Calculated properties

[r2SCAN] an O vacancy near the interface of nitrided SiO2 on the polar faces of 4H-SiC, 5.5 Å into the amorphous SiO2 from interface 1, the Si face, (0001), of 4H-SiC against nitrided SiO2, at a site bonded to 2 Si (remark: one site in one model; one charge is only metastable; not converged with the cell's size; the same calculation in HSE06 missed its lab check): (+2/0) charge transition level above the VBM of 4H-SiC = -0.20 eV, (+1/0) charge transition level above the VBM of 4H-SiC = -0.93 eV